| formula | system | theory | remark | oxygen-hydrogen bond length, charge state +4 [Å] | harmonic wavenumber of the O-H stretching vibration for charge state +4 [cm^-1] | anharmonic O–H stretching frequency, charge state +4 [cm^-1] | harmonic O–deuterium stretch wavenumber, q = +4 [cm^-1] | anharmonic stretch wavenumber of the O-D bond, charge +4 [cm^-1] |
|---|---|---|---|---|---|---|---|---|
| (V_O + 2H) defect near the interface of amorphous Al₂O₃ with a MoS₂ monolayer | 1.5 Å from interface 1 on the amorphous Al₂O₃ side | r2SCAN+rVV10 | one site in one model; the passivant doesn't stay bonded at the defect; this method missed its lab check | 0.980 | 3432 | 3152 | 2499 | 2351 |